Calculated properties

* gas-phase ion-pair formation e⁻ + Pd(allyl)H → Pd(allyl)⁺ + H⁻ + e⁻: B2GP-PLYP-D3(BJ)//ωB97X-D3(BJ) (remark: not checked against measurements) reaction threshold energy from thermochemistry at 0 K 8.46 eV
* polar orthorhombic (Pca21) HfO2 with In on 6.25% of the cation sites and compensating vacancies on 1.56% of the O sites, zero pressure, single Hf30In2O63 SQS realization, uniform (no nucleation or domain walls) switching via Pbcm with through-plane O displacement past the cations: LDA (remark: the same calculation in r2SCAN+rVV10 missed its lab check; real films switch at far lower fields) homogeneous-switching coercive field from the path's steepest slope, forward 21.1 MV/cm, ideal coercive field from the steepest point of the switching energy profile, backward 18.7 MV/cm